First-principles data

At the rev-vdW-DF2 level, W₃MoO₈ in No. 44 shows a harmonic mean of the directional hole effective masses of 0.477 m0. At the DFT-PBEsol level, calcite-type SrCO₃ (-3% [1-100] uniaxial strain) (remark: doubtful) shows a harmonic mean of the directional hole effective masses of 2.360 m0. At the PBEsol+SOC level, Ga₄PAs₃ in No. 38 (biaxially strained by -3% in the (001) plane) shows a harmonic mean of the directional hole effective masses of 0.112 m0. According to r²SCAN+rVV10, Cs₂S₃ in No. 36 (sheared by +5.4% between the [010] and [001] axes) (remark: doubtful) has a harmonic mean of the directional hole effective masses of 3.155 m0. At the PBEsol+U level, Mg₃Zn₂CdO₆ in No. 157 (remark: doubtful) shows a harmonic mean of the directional hole effective masses of 0.716 m0. According to DFT-PBE, TaNbSe₅ in No. 8 has a harmonic mean of the directional hole effective masses of 1.141 m0. According to DFT (LDA), Li₃PS₂Se₂ in No. 42 (remark: doubtful: it relaxed to a cell whose proportions differ from the given one's by over 8%) has a harmonic mean of the directional hole effective masses of 0.627 m0. At the PBE+D3(BJ) level, Hg₄GaVO₈ in No. 22 (sheared by +3.6% between the [001] and [010] axes) (remark: doubtful: the differences between the cells may be largely numerical noise or rounding) shows a harmonic mean of the directional hole effective masses of 3.134 m0. At the DFT-PBEsol level, BaSrHfZrO₆ in No. 47 (sheared by +2.25% between the [001] and [010] axes) (remark: doubtful: the cells may differ in a second way, such as a distortion that only some of them made, so their differences needn't come from the stated change) shows a harmonic mean of the directional hole effective masses of 1.198 m0, an energy relative to the unstrained structure of -0.905 meV/atom and a stress in shear of 2.004 GPa. According to WC, GaAlO₃ in No. 161 (biaxially strained by +1.6% in the (0001) plane) has a harmonic mean of the directional hole effective masses of 1.809 m0, an energy relative to the unstrained structure of 7.088 meV/atom and an average of the two in-plane principal stresses (tension taken as positive) of 7.874 GPa. At the DFT-PBE level, CaCd₂As₂ in No. 164 (biaxially strained by -1.5% in the (0001) plane, cell otherwise fixed) (remark: doubtful: the gap is so narrow that the bands may be inverted) shows a harmonic mean of the directional hole effective masses of 0.071 m0. At the DFT-PBEsol level, SrZnAsF in No. 129 (remark: doubtful) shows a harmonic mean of the directional hole effective masses of 0.338 m0.